Simulation summary

Ba2CuNi3P8 (P-4m2), -3.6% uniaxial strain along [110]
functional: AM05
density of states within about 0.4 eV of the Fermi level: 0.324 states/eV per atom

In5GaS8 (I-4)
functional: WC
density of states within about 0.4 eV of the Fermi level: 0.254 states/eV per atom

PtPd3Fe4 (I4/mmm), spins ferromagnetic
functional: AM05
density of states within about 0.4 eV of the Fermi level: 0.742 states/eV per atom
spin polarisation near the Fermi level: -54.78 %
largest spin moment on one atom: 2.925 μB

LuCu6S8 (Fm-3m)
functional: optB86b-vdW
density of states within about 0.4 eV of the Fermi level: 0.355 states/eV per atom

W3Ti2Si2C7 (R3m), +1% uniaxial strain along [0001]
functional: PBEsol
density of states within about 0.4 eV of the Fermi level: 0.406 states/eV per atom
energy relative to the unstrained cell: 1.079 meV/atom
uniaxial stress, positive in tension: 2.588 GPa

Ba3SrNi2Sb2O12 (P-4m2), on the lattice of Ba3SrNi2Bi2O12
functional: r2SCAN
density of states within about 0.4 eV of the Fermi level: 0.608 states/eV per atom
spin polarisation near the Fermi level: 18.31 %
largest spin moment on one atom: 1.270 μB

Fe3Cu (Cmcm)
functional: BEEF-vdW
density of states within about 0.4 eV of the Fermi level: 0.882 states/eV per atom
spin polarisation near the Fermi level: -37.62 %
largest spin moment on one atom: 2.513 μB

CaCoRuSiGe (P4mm)
functional: r2SCAN
density of states within about 0.4 eV of the Fermi level: 0.598 states/eV per atom